Compound	Symmetry	Theory	Remark	Mean electron effective mass [m_e]
GeGaSbSe	P3m1	r²SCAN+rVV10	-	0.18
K4 S3 Se1	No. 156	r²SCAN+D3(BJ)	-	0.66
B2 Cd1 Ge1 O6	No. 148	DFT-PBEsol	-	0.48
Cs1 Na1 Sb2 Zn2	No. 164	vdW-DF3-opt2	-	0.05
Ga2 In3 P4 Sb1	No. 8	DFT-r2SCAN	-	0.07
Ca1 F6 Lu1 Na1	No. 143	DFT-r2SCAN	-	0.55
GaBiTeSe	Cm	optB86b-vdW	doubtful: the gap is so narrow that the bands may be inverted	0.15
Al5 As4 N1	No. 160	DFT-HSE06	-	0.15
In1 Lu1 S2	No. 194	DFT-PBEsol	-	0.33
Au2HgGeS2Te2	C2	DFT-r2SCAN	doubtful	0.35
Al2 Ba1 Te4	No. 66	MS-B86bl	-	0.34
Cd1 I4 Li2	No. 111	DFT-r2SCAN	-	0.33
trilithium antimonide	No. 71	DFT-PBEsol	doubtful	0.37
O4 Pt1 Si1	No. 10	r²SCAN-L	-	0.72
Ba1 N2 Zr1	No. 122	OFR2	doubtful	0.88
Mg1 Pb1 S1 Se1	No. 115	DFT-PBEsol	-	0.47
S1 Te2 Zn3	No. 9	DFT-r2SCAN	-	0.14
Hg1 Pb3 Se1 Te3	No. 38	mBEEF	doubtful	0.25
Ge1 Se4 Sn3	No. 8	DFT (LDA)	doubtful	0.39
Ir1 Li1 Pb1 Zr1	No. 216	DFT-HSE06	-	4.33
O8 Si2 Ta1 Y1	No. 82	r²SCAN-L	doubtful	5.36
Mg3HgO4	P3m1	DFT-PBEsol	doubtful: the gap is so narrow that the bands may be inverted	0.19
CaGeF6	Fm-3m	DFT-HSE06	-	0.63
SrAg2Te2	P-3m1	MS2	-	0.12
I6 Mg1 Sr2	No. 12	vdW-DF3-opt1	-	0.36
La2 Na1 S6 Ta1	No. 146	DFT-PBEsol	doubtful	1.31
Al1 Ga1 N6 Y4	No. 12	optB88-vdW	-	0.34
Ca1 Cd2 Na2 Te4	No. 12	DFT-HSE06	-	0.21
Mg1 N4 Th2 Zn1	No. 25	revTPSS	-	0.26
Ge2 Mg1 S2 Se1	No. 71	DFT-r2SCAN	-	0.19
Hf1 Pt2 S6 Se2 Zr1	No. 8	revTPSS	doubtful	0.57
Rb3YCl6	R-3	DFT-r2SCAN	-	0.65